DFT results

| formula | space group | expt. | theory | remark | result |
|---|---|---|---|---|---|
| alpha-PbO | P4/nmm, no. 129 | refractive index 2.61 (litharge, average index, visible), size of the birefringence 0.13 (litharge, at 671 nm, ordinary minus extraordinary index, Li light) | HSE06 | - | optical dielectric constant 5.76; index of refraction 2.40; refractive index anisotropy (Δn) 0.099; sub-bandgap reflectance 0.170; α_e 5.81 Å³ per formula unit |
| CrSbO4 | Cmmm | - | r²SCAN+U | without LO-TO splitting | ω_max(Γ) 781 cm^-1 |
| Li₂ZnGeO₄ | Pmn2₁, no. 31 | - | r2SCAN | signs depend on the cell's orientation | e15 component of the piezoelectric stress tensor 0.34 C m⁻²; e24 component of the piezoelectric stress tensor 0.30 C m⁻²; e31 component of the piezoelectric stress tensor 0.45 C m⁻²; e32 component of the piezoelectric stress tensor 0.49 C m⁻²; e33 component of the piezoelectric stress tensor -0.91 C m⁻² |
| NaHg₂O₂I | P6₂22, no. 180 | - | r2SCAN | - | average phonon frequency of the Na atoms 155 cm^-1; average phonon frequency of the Hg atoms 88 cm^-1; average phonon frequency of the O atoms 403 cm^-1; average phonon frequency of the I atoms 66 cm^-1 |